Simulation summary

A surface Zn atom (bonded to 3 O, and to O of the adsorbate; level with the adsorbate-free surface's top heavy atom) beside reacted acetic acid (split into C2H3O2 (on Zn) and H (on O)) on clean wurtzite ZnO(10-10) (coverage 0.75 per nm²) was studied in HSE06 ΔSCF on r2SCAN+rVV10 geometries (remark: other products may be lower), where its core-level Zn 2p3/2 binding-energy shift (relative to the substrate's own line) equals 0.61 eV.